Calculated properties

crystal & space group & theory & wavelength of the reflectance dip [nm] & dip reflectivity R_dip [%] \\
\hline
orthorhombic HfTaNi4 & Imma & r2SCAN & 660 & 42 \\
monoclinic Ca3NiC4 & C2/m & r2SCAN & 610 & 22 \\